Compound & Space group & System & Theory & Electronic density of states near the Fermi level (within about 0.2 eV) [states/eV per atom] \\
\hline
Al$_{2}$AgSrSi(100) slab & Imm2 & 4.2 Å slab & HISS+SOC & 0.360 \\